DFT results

According to r2SCAN+rVV10, monoclinic (P21/c) Hf0.5Zr0.5O2 with Si on 3.12% of the cation sites (stress-free, one quasi-random Zr16Hf15SiO64 cell) has an average transverse effective charge Z*T of Si of 4.32 e, an average transverse effective charge Z*T of Hf of 5.15 e, an average transverse effective charge Z*T of Zr of 5.25 e and an average transverse effective charge Z*T of O of -2.59 e. According to r2SCAN+rVV10, polar orthorhombic (Pca21) ZrO2 with Si on 6.25% of the cation sites ((111) film at -1% biaxial strain, one quasi-random Zr30Si2O64 cell) has an average transverse effective charge Z*T of Si of 4.19 e, an average transverse effective charge Z*T of Zr of 5.34 e and an average transverse effective charge Z*T of O of -2.64 e.